Simulation summary

A barium-on-hafnium substitution complexed with a titanium-on-hafnium substitution (Ba_{Hf}–Ti_{Hf}) in monoclinic HfO₂ (charge -1, spin 1/2, about C1 symmetry, nucleus: O with 1 Ti at 1.85 Å, 1 O at 2.04 Å, 1 Hf at 2.12 Å and 1 Ba at 2.51 Å, 2.04 Å from the atom with the most spin) was studied in HSE (remark: this charge is never the stable one), where its principal component of A(¹⁷O) with the smallest absolute value equals -15.2 MHz, its ¹⁷O A-tensor eigenvalue of intermediate magnitude equals -16.6 MHz, its ¹⁷O HFC principal value Aii (greatest in magnitude) equals -194 MHz and its core-polarization contribution to the ¹⁷O isotropic hyperfine coupling constant equals 51.5 MHz.